Simulation summary

Formula  System  Method  Remark  ΔE_uptake of the ligand [eV]
F-terminated m-ZrO2(-111) (18.0 F nm⁻²)  reaction Zr(CF3COO)* + F* + CF3COOH(g) → Zr(CF3COO)2* + HF(g) at a top Zr atom (originally bonded to 6 F; already out on the surface, 6.4 Å from its lattice site), in a rebuilt form of the surface, 1.33 nm² cell  rev-vdW-DF2//r2SCAN+rVV10  not checked against measurements; a state may be metastable; the surface has many rebuilt forms, and lower ones may exist; the surface is metastable, as it has a lower form  -0.23